| Compound | Space group | System | Method | Remark | Surface energy γ [J/m2] |
|---|---|---|---|---|---|
| Ca2AuGa | P4/mmm | (110) surface, 7.6 Å film | GGA-PBEsol | - | 0.79 |
| rock-salt YSb | - | (001)-oriented surface, 9.2 Å thick | HSE | doubtful: it includes the strain energy of another functional's geometry | 0.59 |
| TiPd4 | I4/m, #87 | (110)-oriented surface, 4.4 Å thick | HSE | doubtful: it includes the strain energy of another functional's geometry | 1.72 |
| Ga3Al2P3Sb2 | R3m, #160 | (11-20)-oriented surface, 4.0 Å thick | LDA | doubtful: it includes the strain energy of another functional's geometry | 0.61 |
| Mg5Pd4In4 | I4/m, #87 | (110)-oriented surface, 8.6 Å thick | HISS | doubtful: it includes the strain energy of another functional's geometry | 0.79 |
| BeZn2Te3 | P3m1, #156 | (11-20)-oriented surface, 8.4 Å thick | r²SCAN | - | 0.31 |
| ScNi2Ga | Fm-3m | (110) surface, 6.3 Å film | HSE | doubtful: it includes the strain energy of another functional's geometry | 1.47 |
| Ca2Ir2InSn3 | Cm, #8 | (010)-oriented surface, 6.5 Å thick | PET-OMat-S (machine-learned potential) | - | 0.96 |
| CrCdO6I | P312, #149 | (11-20)-oriented surface, 5.1 Å thick | GGA-PBEsol | not the ground state | 0.19 |
| BaNiCu2 | R3m | (11-20) surface, 6.3 Å film | HSE | doubtful: it includes the strain energy of another functional's geometry | 0.79 |
| In2GaP2Sb | I-4m2, #119 | (100)-oriented surface, 4.2 Å thick | LDA | doubtful: it includes the strain energy of another functional's geometry | 0.56 |
| PtCu3 | I4/mmm | (100) surface, 9.3 Å film | HSE | doubtful: it includes the strain energy of another functional's geometry | 1.63 |
| AgGaOS | P21/c, #14 | (110)-oriented surface, 9.2 Å thick | HSE | - | 0.25 |
| Li2TeS3 | P21/c, #14 | (010)-oriented surface, 5.7 Å thick | LDA | doubtful: it includes the strain energy of another functional's geometry | 0.68 |
| La2Pd6B | P-3m1 | (0001) surface, 21.2 Å film | r2SCAN+SOC | doubtful: it includes the strain energy of another functional's geometry | 0.93 |
| ScTaRuFe | F-43m, #216 | (110)-oriented surface, 6.6 Å thick | PET-OMat-S (machine-learned potential) | - | 2.16 |
| BaZnCl4 | Pbcn, #60 | (001)-oriented surface, 6.8 Å thick | vdW-DF2 | doubtful: it includes the strain energy of another functional's geometry | 0.24 |
| Sr4AuGa | P4/mmm | (110) surface, 10.9 Å film | PET-MAD-S 1.6 (machine-learned potential) | - | 0.50 |
| Mg2Si | P-62m, #189 | (10-10)-oriented surface, 12.2 Å thick | r²SCAN | - | 0.92 |
| NiAgCu5 | I4mm, #107 | (100)-oriented surface, 3.9 Å thick | r²SCAN | doubtful: it includes the strain energy of another functional's geometry | 1.69 |
| Cs4RuO4 | I4/m | (001) surface, 5.9 Å film | GGA-PBEsol | not the ground state | 0.16 |
| Ta2MnFe | Fm-3m, #225 | (110)-oriented surface, 6.4 Å thick | PET-OMat-S (machine-learned potential) | - | 2.53 |
| LiTbSe2 | R-3m, #166 | (11-20)-oriented surface, 6.0 Å thick | SevenNet-0 (machine-learned potential) | - | 0.84 |
| MgCd2SSe2 | Immm, #71 | (001)-oriented surface, 11.7 Å thick | HSE | - | 0.47 |
| ZrPd3 | I4/mmm, #139 | (100)-oriented surface, 5.9 Å thick | PET-OMat-S (machine-learned potential) | - | 1.78 |
| CsRb4Br5 | I4/mmm | (110) surface, 13.9 Å film | mBEEF | doubtful: it includes the strain energy of another functional's geometry | 0.12 |
| Cu8In | I4/mmm | (100) surface, 15.5 Å film | r2SCAN+D3(BJ) | - | 2.13 |
| CoPS | P21/c, #14 | (100)-oriented surface, 10.7 Å thick | HSE | doubtful: it includes the strain energy of another functional's geometry | 0.76 |
| Sc3As2S | Immm, #71 | (010)-oriented surface, 8.0 Å thick | HSE03 | doubtful: it includes the strain energy of another functional's geometry | 0.67 |
| AuSnInSe3 | Cmcm, #63 | (010)-oriented surface, 13.9 Å thick | r²SCAN | - | 0.24 |
| InTaO4 | Cmmm, #65 | (100)-oriented surface, 13.5 Å thick | HSE | - | 2.08 |
| YCu4As2 | P42/mnm, #136 | (100)-oriented surface, 11.0 Å thick | PET-OMAD-S (machine-learned potential) | - | 1.14 |